TaPt$_{3}$Ni(001) surface [C2/c, monoclinic], t$_{film}$ = 4.4 Å by GGA-PBEsol => DOS within ~0.2 eV of E$_{F}$ 1.067 states/eV per atom
Ta2PtPd4 [C2/m], (100) surface, 13.3 Å film by HSE06 => DOS within ~0.2 eV of E$_{F}$ 0.405 states/eV per atom
Zr$_{4}$PtSi(101) surface [P4/mcc, tetragonal], t$_{film}$ = 4.2 Å by r²SCAN => DOS within ~0.2 eV of E$_{F}$ 1.164 states/eV per atom
RuPdAs(110) surface [F-43m, cubic], t$_{film}$ = 6.1 Å by GAM => DOS within ~0.2 eV of E$_{F}$ 0.984 states/eV per atom